| formula | case | functional | remark | log10 of the Eyring rate per bond in s⁻¹ (80 °C, 1 mol/L of etchant) |
|---|---|---|---|---|
| Si–H bond-breaking reaction of Si(GeH₃)(OH)₂–H, a cluster model for SiGe, with OH⁻(aq) | 3 additional explicit water molecules, 1 M etchant, associative mechanism | r2SCAN-D4/SMD//B3LYP-D4 | this method missed its lab check; the change with temperature is unreliable | 5.4 |